First-principles data

Calculations on W diffusion along the Σ7 (321)[-111] symmetric tilt grain boundary in fcc Rh with PBEsol (remark: the same calculation in r2SCAN missed its lab check) yield a migration barrier of the W_Rh–V_Rh complex in the [-111] direction of 1.12 eV and a migration barrier of the W_Rh–V_Rh complex in the [1-45] direction of 1.12 eV.